Calculations on Sn at the coincidence interface of Cu(111) with C-terminated 3C-SiC(-1-1-1) (one solute atom per 0.72 nm², matched at 13:9 surface cells, rotated by 13.9°, SiC strained by -1.4% and -1.4%) with RPBE (remark: the same calculation in r2SCAN missed its lab check; an idealized interface, with no sites tried inside the SiC; includes a transfer of charge that parted faces wouldn't have) yield a solute-induced change in the work of separation per solute atom in the Rice-Wang model, solute on the SiC side after fracture (negative = embrittling) of -1.76 eV. With RPBE, we obtain for F-doped Σ11 (113)[1-10] symmetric tilt grain boundary in fcc Cu (one solute atom per 0.85 nm²) (remark: only its sign in r2SCAN was checked against measurements) a Rice-Wang strengthening energy per solute atom (positive = strengthening, negative = embrittling), solute in its most stable site on either fracture surface of -2.22 eV. With DFT (PBEsol), we obtain for titanium substituting for scandium at the Σ3 (112)[1-10] symmetric tilt grain boundary in L1_2 Al3Sc (one solute atom per 1.64 nm²) (remark: not checked against measurements; the cut leaves faces that lie above the crystal's plain ones) a solute-induced change in the work of separation per solute atom in the Rice-Wang model, solute staying where cleavage leaves it (negative = embrittling) of 0.68 eV. With r2SCAN meta-GGA, we obtain for S substituting for Co at the coincidence interface of Si-terminated CoSi2(111) with bcc Ta(110) (one solute atom per 1.22 nm², matched at 5:8 surface cells, rotated by 24.7°, Ta strained by 0.5% and -1.5%) (remark: this method missed its lab check; an idealized interface, with no sites tried inside the Ta; the conductor would break within itself first) a solute-induced change in the work of separation per solute atom in the Rice-Wang model, solute on the CoSi2 side after fracture (negative = embrittling) of -2.03 eV and a W_sep(segregated) − W_sep(clean) per unit area, solute on the CoSi2 fracture surface of -0.27 J/m2. With DFT (PBEsol), we obtain for S on a Cu site at the Σ5 (310)[001] symmetric tilt grain boundary of θ-phase CuAl2 (one solute atom per 0.91 nm²) (remark: not checked against measurements) a Rice-Wang strengthening energy per solute atom (positive = strengthening, negative = embrittling), solute in its most stable site on either fracture surface of -1.58 eV. With r2SCAN meta-GGA, we obtain for F-doped Σ5 (310)[001] symmetric tilt grain boundary of bcc Mo (one solute atom per 0.78 nm²) (remark: only its sign was checked against measurements) a solute-induced change in the work of separation per solute atom in the Rice-Wang model, solute staying where cleavage leaves it (negative = embrittling) of -3.34 eV and a work of separation with solute minus that without, per area (solute not moved to another surface site after cleavage) of -0.68 J/m2. With DFT (PBEsol), we obtain for Zn at the coincidence-site-lattice interface Ru(0001)/bcc Ta(110) (one solute atom per 0.76 nm², matched at 6:5 surface cells, rotated by 19.5°, Ta strained by 0.2% and -1.8%) (remark: the same calculation in r2SCAN missed its lab check; an idealized interface, with no sites tried inside the Ta; the conductor would break within itself first) a change in Griffith work of interfacial separation per solute atom (Rice-Wang, negative if embrittling), solute on the ruthenium fracture surface of -0.94 eV. With RPBE, we obtain for interstitial C at the coincidence interface of tetragonal MoSi2(110) with Ru(0001) (one solute atom per 1.24 nm², matched at 7:19 surface cells, rotated by 4.2°, Ru strained by 1.6% and 1.3%) (remark: the same calculation in r2SCAN missed its lab check; an idealized interface, with no sites tried inside the Ru; the conductor would break within itself first) a change in Griffith work of interfacial separation per solute atom (Rice-Wang, negative if embrittling), solute on the ruthenium fracture surface of -0.96 eV. With DFT (PBEsol), we obtain for Si at the Σ5 (210)[001] symmetric tilt grain boundary in fcc Rh (one solute atom per 0.81 nm²) (remark: only its sign in r2SCAN was checked against measurements) a Rice-Wang strengthening energy per solute atom (positive = strengthening, negative = embrittling), solute in its most stable site on either fracture surface of -0.25 eV. Calculations on the O-decorated coherent Ir(111)/Ru(0001) interface (one solute atom per 0.77 nm², matched at 1:1 surface cells, rotated by 0°, Ru strained by 0.5% and 0.5%) with DFT (PBEsol) (remark: the same calculation in r2SCAN missed its lab check; an idealized interface, with no sites tried inside the Ru; the conductor would break within itself first) yield a change in Griffith work of interfacial separation per solute atom (Rice-Wang, negative if embrittling), solute on the iridium fracture surface of -3.27 eV. With RPBE, we obtain for B substituting for Si at the coincidence interface of B20 CoSi(001) with Ta-terminated WC-type TaN(0001) (one solute atom per 1.54 nm², matched at 8:21 surface cells, rotated by 0°, TaN strained by -0.5% and -1.5%) (remark: the same calculation in r2SCAN missed its lab check; an idealized interface, with no sites tried inside the TaN; the interface was relaxed in a higher electronic state; the host has moments that may be an artifact; the conductor would break within itself first) a solute-induced change in the work of separation per solute atom in the Rice-Wang model, solute on the TaN side after fracture (negative = embrittling) of 1.96 eV. Calculations on Ti at the coincidence interface of Mo(110) with Ti-terminated TiN(111) (one solute atom per 0.98 nm², matched at 14:13 surface cells, rotated by 0.8°, TiN strained by 0.2% and -2.7%) with RPBE (remark: the same calculation in r2SCAN missed its lab check; an idealized interface, with no sites tried inside the TiN) yield a solute-induced change in the work of separation per solute atom in the Rice-Wang model, solute on the TiN side after fracture (negative = embrittling) of 1.33 eV. With RPBE, we obtain for Ni substituting for Al at the Σ3 (111)[1-10] symmetric tilt grain boundary in RhAl with the CsCl structure (one solute atom per 0.61 nm²) (remark: not checked against measurements; the fracture surfaces are metastable) a Rice-Wang strengthening energy per solute atom (positive = strengthening, negative = embrittling), solute in its most stable site on either fracture surface of 0.20 eV. Calculations on interstitial C at the coincidence interface of B20 CoSi(001) with two sheets of graphene (one solute atom per 0.77 nm², matched at 4:15 surface cells, rotated by 15°, graphene strained by 0.8% and -3%) with rev-vdW-DF2 (remark: the same calculation in r2SCAN missed its lab check; an idealized interface, with no sites tried inside the graphene; the interface was relaxed in a higher electronic state) yield a strengthening/embrittling energy per solute atom in the Rice-Wang model (solute on the cleaved graphene face, embrittling when negative) of 4.70 eV. With DFT (PBEsol), we obtain for Sn at the coincidence boundary between Cu (111) and Ru (0001) (one solute atom per 0.72 nm², matched at 13:12 surface cells, rotated by 16.1°, Ru strained by -2.7% and -2.7%) (remark: the same calculation in r2SCAN missed its lab check; an idealized interface, with no sites tried inside the Ru; the conductor would break within itself first) a change in Griffith work of interfacial separation per solute atom (Rice-Wang, negative if embrittling), solute on the ruthenium fracture surface of -1.02 eV. Calculations on B occupying an interstitial site at the coincidence boundary between Al3Sc(111) and Ti-terminated TiN(111) (one solute atom per 0.87 nm², matched at 1:4 surface cells, rotated by 0°, TiN strained by -3.4% and -3.4%) with r2SCAN meta-GGA (remark: this method missed its lab check; an idealized interface, with no sites tried inside the TiN; the conductor would break within itself first) yield a solute-induced change in the work of separation per solute atom in the Rice-Wang model, solute on the TiN side after fracture (negative = embrittling) of -0.42 eV and a W_sep(segregated) − W_sep(clean) per unit area, solute on the TiN fracture surface of -0.08 J/m2. Calculations on interstitial H at the coincidence interface of tetragonal MoSi2(110) with Ti-terminated TiN(111) (one solute atom per 0.71 nm², matched at 4:9 surface cells, rotated by 0.1°, TiN strained by 0.9% and 0.6%) with RPBE (remark: the same calculation in r2SCAN missed its lab check; an idealized interface, with no sites tried inside the TiN; the conductor would break within itself first) yield a solute-induced change in the work of separation per solute atom in the Rice-Wang model, solute on the TiN side after fracture (negative = embrittling) of -1.20 eV. Calculations on Cl substituting for Ni at the coincidence interface of Pnma NiSi(010) with Ta-terminated WC-type TaN(0001) (one solute atom per 1.42 nm², matched at 5:19 surface cells, rotated by 7.4°, TaN strained by 3.5% and -3%) with DFT (PBEsol) (remark: the same calculation in r2SCAN missed its lab check; an idealized interface, with no sites tried inside the TaN; the conductor would break within itself first) yield a solute-induced change in the work of separation per solute atom in the Rice-Wang model, solute on the TaN side after fracture (negative = embrittling) of -4.18 eV. Calculations on Si impurity at the hcp-Ru Σ13(31-40)[0001] STGB (one solute atom per 0.83 nm²) with DFT (PBEsol) (remark: only its sign in r2SCAN was checked against measurements) yield a solute-induced change in the work of separation per solute atom in the Rice-Wang model, solute staying where cleavage leaves it (negative = embrittling) of -0.19 eV. With RPBE, we obtain for Sn substituting for Ni at the Σ3 (112)[1-10] symmetric tilt grain boundary in CsCl-type NiAl (one solute atom per 0.80 nm²) (remark: not checked against measurements) a Rice-Wang strengthening energy per solute atom (positive = strengthening, negative = embrittling), solute in its most stable site on either fracture surface of -3.28 eV. Calculations on interstitial O at the (112)[1-10] symmetric tilt grain boundary in C11b WSi2 (one solute atom per 0.82 nm²) with r2SCAN meta-GGA (remark: not checked against measurements) yield a Rice-Wang strengthening energy per solute atom (positive = strengthening, negative = embrittling), solute in its most stable site on either fracture surface of -2.95 eV, a segregation-induced change in ideal work of fracture per unit area, solute at its most stable site on either fracture surface of -0.58 J/m2 and an E_seg^FS (interstitial in bulk WSi2 → lowest-energy site on either fracture surface, negative = bound) of -4.97 eV. With RPBE+D4, we obtain for interstitial H at the coincidence interface of NiAl(110) with two sheets of graphene (one solute atom per 1.04 nm², matched at 9:20 surface cells, rotated by 30°, graphene strained by 0.8% and -1.2%) (remark: the same calculation in r2SCAN missed its lab check; an idealized interface, with no sites tried inside the graphene) a strengthening/embrittling energy per solute atom in the Rice-Wang model (solute on the cleaved graphene face, embrittling when negative) of 1.91 eV. Calculations on the P_Si substitutional defect at the (131) twin boundary in C54-type TiSi2 (one solute atom per 0.73 nm², with a the shortest axis and c the longest) with RPBE (remark: not checked against measurements) yield a Rice-Wang strengthening energy per solute atom (positive = strengthening, negative = embrittling), solute in its most stable site on either fracture surface of -0.38 eV. With RPBE, we obtain for Ti at the coincidence interface of Al(111) with Ti-terminated TiN(111) (one solute atom per 0.90 nm², matched at 13:12 surface cells, rotated by 16.1°, TiN strained by -1.7% and -1.7%) (remark: the same calculation in r2SCAN missed its lab check; an idealized interface, with no sites tried inside the TiN; may depend on the cell's size; the fracture surfaces are metastable; the conductor would break within itself first) a change in Griffith work of interfacial separation per solute atom (Rice-Wang, negative if embrittling), solute on the aluminum fracture surface of 0.23 eV. Calculations on Mo at the Ru(0001)/Ti(0001) coincidence interface (one solute atom per 1.01 nm², matched at 16:13 surface cells, rotated by 13.9°, Ti strained by 2.2% and 2.2%) with RPBE (remark: the same calculation in r2SCAN missed its lab check; an idealized interface, with no sites tried inside the Ti; the conductor would break within itself first) yield a change in Griffith work of interfacial separation per solute atom (Rice-Wang, negative if embrittling), solute on the ruthenium fracture surface of -0.30 eV. With DFT (PBEsol), we obtain for O at the Cu(111)/Ta-terminated rock-salt TaN(111) coincidence interface (one solute atom per 0.72 nm², matched at 13:9 surface cells, rotated by 13.9°, TaN strained by -2.3% and -2.3%) (remark: the same calculation in r2SCAN missed its lab check; an idealized interface, with no sites tried inside the TaN; the partner has distorted; the conductor would break within itself first) a solute-induced change in the work of separation per solute atom in the Rice-Wang model, solute on the TaN side after fracture (negative = embrittling) of -2.92 eV. With DFT (PBEsol), we obtain for As in place of Si at the coincidence phase boundary where Si-terminated CoSi2(111) meets Si-terminated 3C-SiC(111) (one solute atom per 1.10 nm², matched at 9:13 surface cells, rotated by 13.9°, SiC strained by 1.5% and 1.5%) (remark: the same calculation in r2SCAN missed its lab check; an idealized interface, with no sites tried inside the SiC) a solute-induced change in the work of separation per solute atom in the Rice-Wang model, solute on the CoSi2 side after fracture (negative = embrittling) of -0.72 eV. With DFT (PBEsol), we obtain for S substituting for Si at the coincidence interface of Si-terminated NiSi2(111) with Ti-terminated TiN(111) (one solute atom per 0.88 nm², matched at 7:12 surface cells, rotated by 10.9°, TiN strained by -2.8% and -2.8%) (remark: the same calculation in r2SCAN missed its lab check; an idealized interface, with no sites tried inside the TiN; the conductor would break within itself first) a solute-induced change in the work of separation per solute atom in the Rice-Wang model, solute on the NiSi2 side after fracture (negative = embrittling) of -0.01 eV. Calculations on S substituting for Si at the metastable form of the coincidence interface of C54 TiSi2(001) with N-terminated wurtzite AlN(000-1) (one solute atom per 0.79 nm², matched at 4:9 surface cells, rotated by 0.1°, AlN strained by 2.5% and 1.9%, with a the shortest axis and c the longest) with DFT (PBEsol) (remark: the same calculation in r2SCAN missed its lab check; an idealized interface, with no sites tried inside the AlN; the clean interface may be only metastable; the conductor would break within itself first; includes a transfer of charge that parted faces wouldn't have) yield a solute-induced change in the work of separation per solute atom in the Rice-Wang model, solute on the AlN side after fracture (negative = embrittling) of -0.51 eV. With r2SCAN meta-GGA, we obtain for Cu_Al at the Σ5 (310)[001] STGB of CsCl-type RuAl (one solute atom per 0.84 nm²) (remark: not checked against measurements) a solute-induced change in the work of separation per solute atom in the Rice-Wang model, solute staying where cleavage leaves it (negative = embrittling) of 0.35 eV, a work of separation with solute minus that without, per area (solute not moved to another surface site after cleavage) of 0.07 J/m2 and an E(solute at its as-cleaved free-surface site) − E(solute substituted in bulk RuAl) of -0.48 eV. With DFT (PBEsol), we obtain for interstitial F at the coincidence interface of Al-terminated θ-CuAl2(001) with TiN(001) (one solute atom per 0.72 nm², matched at 1:4 surface cells, rotated by 0°, TiN strained by 0.3% and 0.3%) (remark: the same calculation in r2SCAN missed its lab check; an idealized interface, with no sites tried inside the TiN) a solute-induced change in the work of separation per solute atom in the Rice-Wang model, solute on the TiN side after fracture (negative = embrittling) of -0.44 eV. Calculations on Ni at the Cu(111)/TiN(111) coincidence interface with Ti-terminated TiN (one solute atom per 0.66 nm², matched at 4:3 surface cells, rotated by 30°, TiN strained by -2.4% and -2.4%) with RPBE (remark: the same calculation in r2SCAN missed its lab check; an idealized interface, with no sites tried inside the TiN; the conductor would break within itself first) yield a change in Griffith work of interfacial separation per solute atom (Rice-Wang, negative if embrittling), solute on the copper fracture surface of 0.22 eV.